Compound; Functional; Remark; Site-exchange rate per path with a top-layer atom, 25 °C [s⁻¹]; Site-exchange rate per path with a top-layer atom, 100 °C [s⁻¹]; Site-exchange rate per path with a top-layer atom, 250 °C [s⁻¹]; Site-exchange rate per path with a top-layer atom, 400 °C [s⁻¹]
single cobalt atom on the (110) face of copper; transition-state theory on RPBE with r2SCAN+rVV10's prefactor; "the same calculation in r2SCAN+rVV10 missed its lab check on barriers; the prefactor is assumed, and may be tenfold off"; 2.1e+08; 1.5e+09; 1.5e+10; 5.2e+10